Formula; System; Functional; Remark; Minimum Cl-Hf distance between adsorbate Cl and surface Hf [Å]; Largest Si-Cl bond length change upon adsorption [Å]
SiCl4 adsorbed on amorphous HfO2 with 6.7 F per nm²; associative (non-dissociative) adsorption at 0.84 nm⁻²; r2SCAN+rVV10; "one small patch, and a learned potential made the glass; the surface is metastable, as it has a lower form; at best metastable, as a reacted form is lower in r2SCAN+rVV10"; 3.03; 0.040